Simulation summary

initially bare Cu(111), then modified (added O: 13.7 per nm²), recoil ejection of Cu from the surface, kick along the outward normal to the Cu atom, which has 4 Cu-Cu and 2 Cu-O bonds to the surface and lies 0.93 Å below the highest atom, 0.66 nm² cell at 0 K | r2SCAN molecular dynamics (remark: this method missed its lab check on differences between elements' cohesive energies; it probably has to squeeze past another atom; from the kinematics of one elastic head-on hit from behind, so not a sputtering threshold) | minimum He ion energy needed to transfer the threshold recoil energy: 34.8 eV | minimum Ne ion energy needed to transfer the threshold recoil energy: 10.6 eV | minimum Ar ion energy needed to transfer the threshold recoil energy: 8.19 eV | minimum Kr ion energy needed to transfer the threshold recoil energy: 7.92 eV | minimum Xe ion energy needed to transfer the threshold recoil energy: 8.83 eV | minimum electron kinetic energy needed to reach the recoil threshold: 190 keV